First-principles data

We ran r2SCAN+SOC on a two-dimensional crystal of WSeTe and found that its density of electronic states g(E) within roughly 0.4 eV on either side of the Fermi level is 0.233 states/eV per atom.
We ran HSE06 on Sc₅Co₂In₄(100) (Pbam) (7.5 Å thick film) and found that its density of electronic states g(E) within roughly 0.2 eV on either side of the Fermi level is 0.520 states/eV per atom.
When a two-dimensional crystal of HfZrS₂Se₂ (Pm) (2L) is calculated with vdW-DF3-opt2, the conduction band minimum below the vacuum level is 5.32 eV.
We ran PBEsol on the Pt_{Pd}⁰ defect in PtPdAl (Pnma) (24-atom simulation cell, with respect to the elemental phases) and found that its E_form is 0.00 eV.
We ran MACE-MPA-0 (machine-learned potential) on the Pd_{Ni} defect in MoNiAl₁₀ (R3̄) (1 in every 4 substituted) and found that its energy of substitution is -0.71 eV.
When Nb₅W₃(110) (P4/mmm) (4.5 Å thick film) is calculated with PET-OMat-S (machine-learned potential), the surface energy is 2.42 J m-2.
When the V_{O}⁰ defect (site 2 of 4) in Mn₂CuAs₂O₈ (P1̄) (26-atom simulation cell) is calculated with PBEsol, the net μ_spin per cell is 18 μB and the largest on-site spin moment is 4.057 μB.
We ran r2SCAN+SOC on the Pb_{Ag} defect in AgAu₂InSb₂ (P4̄m2) (1 in every 4 substituted) and found that its density of electronic states g(E) within roughly 0.4 eV on either side of the Fermi level is 0.339 states/eV per atom.
We ran HISS on MgSn₅Te₆(010) (C2/m) (13.2 Å thick film) (remark: doubtful: it includes the strain energy of another functional's geometry) and found that its surface energy is 0.22 J m-2.
When the Si_{B} defect (site 2 of 2) in Al₂B₃N₅ (I4̄m2) (dopant: Si, 6.67%) is calculated with r²SCAN, the cell parameter a is 2.761 Å, the lattice constant c is 20.17 Å, the doped-site bond distance d_avg, averaged over the 4 nearest neighbours is 1.749 Å and the volume change per atom is 1.699 %.
We ran HSE06 on Ta₂W(101̄1) (P3̄m1) (9.2 Å thick film) and found that its theoretical band-gap energy is 0.00 eV.
When the Cᵢ⁰ defect in HfZr₃Al₂C₂ (P3m1) (32-atom simulation cell, with respect to the elemental phases) is calculated with LAK (remark: doubtful: it includes the strain energy of another functional's geometry), the E_form is 1.25 eV.